DFT results

decomposition of surface-bound WO(C$_6$H$_6$) to surface-bound W(C$_6$H$_6$) and oxygen adatom on W(110); rev-vdW-DF2 (remark: the barrier may be far too high, as the path may not begin at the reactant's lowest pose); W-O distance in the transition state (breaking bond) 2.87 Å; magnitude of the transition state's imaginary frequency (rigid slab) 261 cm-1; net Bader charge on the adsorbate in the transition state -2.25 e; zero-point correction to the forward barrier -0.04 eV